First-principles data

GGA-PBEsol predicts that Mg2ScAg [F-43m] has an E$_{form}$ of -0.2 eV atom⁻¹.